Computed values

formula	case	method	remark	core-level Ni 2p3/2 binding-energy shift (relative to the substrate's own line) [eV]	initial-state part of the Ni 2p3/2 shift (relative to the substrate's own line) [eV]	final-state (screening) part of the Ni 2p3/2 shift (relative to the substrate's own line) [eV]
clean (010) face of orthorhombic NiSi (Pnma, shortest axis b)	surface Ni atom (bonded to 4 Si, and to 2 C of the adsorbate; 0.3 Å above the adsorbate-free surface's top heavy atom) beside intact adsorbed thiophene, coverage 0.89 per nm²	r2SCAN ΔSCF on r2SCAN+rVV10 geometries	its lab check passed, but had no case like this; the thin slab distorts; the surface is metastable, as it has a lower form	-0.51	-0.56	0.05